Formula; Symmetry; Method; Remark; Result
CaVGe3; P6_3/mmc, no. 194; DFT (r2SCAN); The state that began with all its spins parallel has lost its moments, and lies 1.1 meV per spin above this order in r2SCAN, which is far less than parallel spins do in the model. So its spins don't follow the model, and none of these values can be relied on; Curie–Weiss temperature -106 K
a-Se-Sb (19 at.% Sb, balance Se); -; r2SCAN with HSE06's shift; -; "theoretical optical band gap (Tauc) 1.534 eV; refractive index n at λ = 1550 nm 2.810"